Simulation summary

## Ti2AgGa (Fm-3m)
DFT-r2SCAN results
volume: 16.4 Å^3/atom

## Sc4SnO8 (C2/m)
DFT-PBEsol results
volume: 12.6 Å^3/atom